Calculated properties

otherwise clean GaN(10-10), reaction In(CH3)2* → InCH3* + CH3* (decomposition of an adsorbed fragment; the group's CH3 moves to a surface Ga atom that is three or more bonds from its site, and its In atom bonds to a surface N atom that is two bonds from its site) at two bonded surface atoms (Ga-H and N-In(CH3)2), 1.32 nm² cell
functional: r²SCAN+rVV10
remark: the surface rearranged as it relaxed
QTAIM (Bader) charge of the reacting Ga atom at the transition state: 1.62 e
QTAIM (Bader) charge of the reacting N atom at the transition state: -1.66 e
QTAIM (Bader) charge of the reacting In atom at the transition state: 1.41 e
QTAIM (Bader) charge of the reacting C atom at the transition state: -0.50 e

hydroxylated β-Ga₂O₃(010) surface (5.8 terminal OH nm⁻², 5.8 bridging OH nm⁻²), reaction O-GaEt2* + H2O → O-GaEt(OH)* + C2H6 (co-reactant's ligand exchange; following O-H* + GaEt3 → O-GaEt2* + C2H6; the grafted Ga is bonded to one O and one OH of the surface), 1.37 nm² cell
functional: r²SCAN+rVV10
QTAIM (Bader) charge of the reacting Ga atom at the transition state: 1.70 e
QTAIM (Bader) charge of the reacting C atom at the transition state: -0.42 e
QTAIM (Bader) charge of the reacting O atom at the transition state: -1.20 e
QTAIM (Bader) charge of the reacting H atom at the transition state: 0.45 e

adsorbate-free Al₀.₂₅Ga₀.₇₅N(10-10), reaction NH3(g) → NH2* + H* (dissociative adsorption; NH2 goes to the Ga atom and H to the N atom) at two bonded surface atoms (bare Ga and bare N), 1.29 nm² cell
functional: r²SCAN+rVV10
remark: one random arrangement of the alloy
QTAIM (Bader) charge of the reacting Ga atom at the transition state: 1.68 e
QTAIM (Bader) charge of the reacting H atom at the transition state: 0.50 e

amorphous InGaZnO4 with 6.9 OH per nm², reaction O-GaCl2* + H2O → O-GaCl(OH)* + HCl (co-reactant's ligand exchange; following O-H* + GaCl3 → O-GaCl2* + HCl; the grafted Ga is bonded to one O and one OH of the surface), 1.16 nm² cell
functional: r²SCAN+rVV10
remark: one patch of a glass that a learned potential made; charges from the smooth valence density
Bader charge QB (reacting Ga, TS): 1.84 e
Bader charge QB (reacting Cl, TS): -0.60 e
Bader charge QB (reacting O, TS): -1.23 e
Bader charge QB (reacting H, TS): 0.50 e

H-covered GaN(0001), reaction H* + H* → H2(g) (recombinative desorption) at two neighbouring top atoms (Al-H and Ga-H), H on three top atoms in four, 1.05 nm² cell
functional: r²SCAN+rVV10
QTAIM (Bader) charge of the reacting Ga atom at the transition state: 0.69 e
QTAIM (Bader) charge of the reacting Al atom at the transition state: 2.47 e

adsorbate-free GaN(10-10), reaction Mg (adatom) + Ga (top layer) → Mg (top layer) + Ga (adatom) (an adatom's exchange into the top layer), 1.32 nm² cell
functional: r²SCAN+rVV10
QTAIM (Bader) charge of the reacting Ga atom at the transition state: 0.44 e
QTAIM (Bader) charge of the reacting Mg atom at the transition state: 1.61 e

otherwise clean Al₀.₅Ga₀.₅N(10-10) surface, reaction H* + H* → H2(g) (recombinative desorption) at two bonded surface atoms (Ga-H and N-H), 1.27 nm² cell
functional: r²SCAN+rVV10
remark: one random arrangement of the alloy
QTAIM (Bader) charge of the reacting Ga atom at the transition state: 1.64 e
QTAIM (Bader) charge of the reacting N atom at the transition state: -2.08 e

otherwise clean GaAs(110) surface, reaction H* + H* → H2(g) (recombinative desorption) at two top atoms that surface each other across a trough (Ga-H and As-H), 1.35 nm² cell
functional: r²SCAN+rVV10
QTAIM (Bader) charge of the reacting Ga atom at the transition state: 0.78 e
QTAIM (Bader) charge of the reacting As atom at the transition state: -0.55 e

H-passivated In₀.₂₅Ga₀.₇₅N(0001), except at the reaction site, reaction NH3(g) + CH3* → NH2* + CH4(g) (exchange with a surface group; the molecule's H atom bonds to the surface group's C atom, and the rest of the molecule stays on the surface) at a surface Ga atom, H on three top atoms in four, a neighbouring Ga bears H, 1.11 nm² cell
functional: r²SCAN+rVV10
remark: one random arrangement of the alloy
QTAIM (Bader) charge of the reacting Ga atom at the transition state: 1.63 e
QTAIM (Bader) charge of the reacting C atom at the transition state: -0.45 e
QTAIM (Bader) charge of the reacting N atom at the transition state: -1.25 e
QTAIM (Bader) charge of the reacting H atom at the transition state: 0.35 e